Simulation summary

With MACE-MPA-0 (machine-learned potential), we obtain for AgTi7 (space group Fm-3m, No. 225) a Hill shear modulus of 23.97 GPa, a VRH Young's modulus of 67.27 GPa, a c11 of 121.5 GPa, a c12 of 113.0 GPa, a c44 of 60.90 GPa and a Hill-averaged Poisson ratio of 0.403.